Simulation summary

When monoclinic CdInGaSe2Te2 in C2, No. 5 (-1.2% uniaxial strain along [001]) is calculated with r²SCAN, the E_strain is 0.400 meV/atom and the uniaxial stress (tension positive) is -0.337 GPa.
We ran r2SCAN+D3(BJ)-ATM on monoclinic Zr3S3Se2Te in Cm, No. 8 (-0.75% biaxial strain in the (001) plane) and found that its E_strain is 1.345 meV/atom and its average in-plane normal stress (+ tensile, − compressive) is -1.036 GPa.
When 4H-zinc sulfide (-0.5% uniaxial strain along [0001]) is calculated with r²SCAN, the E_strain is 0.234 meV/atom and the uniaxial stress (tension positive) is -0.676 GPa.
We ran Hartree-Fock on monoclinic ordered Cd0.5Hg0.5Se0.25S0.5Te0.25 in Pm, No. 6 (-2% uniaxial strain along [010]) and found that its E_strain is 2.388 meV/atom and its uniaxial stress (tension positive) is -1.217 GPa.
When BaCaIn2Al2Te8 in P422 (-3% biaxial strain in the (001) plane, other dimensions held) is calculated with r²SCAN, the E_strain is 12.21 meV/atom and the average in-plane normal stress (+ tensile, − compressive) is -1.956 GPa.
We ran BEEF-vdW on cubic gallium nitride (+3% biaxial strain in the (110) plane, other dimensions held) and found that its E_strain is 25.36 meV/atom and its average in-plane normal stress (+ tensile, − compressive) is 10.88 GPa.
We ran r²SCAN on zincblende magnesium selenide (+2.25% biaxial strain in the (111) plane) and found that its E_strain is 7.447 meV/atom and its average in-plane normal stress (+ tensile, − compressive) is 2.004 GPa.
When Mg2Pd3Sb in P-3m1 (+1.2% biaxial strain in the (0001) plane) is calculated with OFR2 (remark: doubtful), the E_strain is 2.971 meV/atom.